Calculated properties

When Ni substituting for one Si atom at a depth of 4.5 Å in Si-terminated IrSi(011) (lattice parameters b < a < c) is calculated with BEEF-vdW on rescaled rev-vdW-DF2 geometries (remark: the same calculation in rev-vdW-DF2 missed its lab check on pure metals), the substitution energy (Ni taken from ferromagnetic solid Ni, Si returned to solid Si) is 2.63 eV.

When a single aluminum solute atom on a substitutional site 4.6 Å below the (100) surface of molybdenum is calculated with BEEF-vdW on rescaled rev-vdW-DF2 geometries (remark: the same calculation in rev-vdW-DF2 missed its lab check on pure metals), the substitution energy (Al taken from solid Al, Mo returned to solid Mo) is -0.15 eV.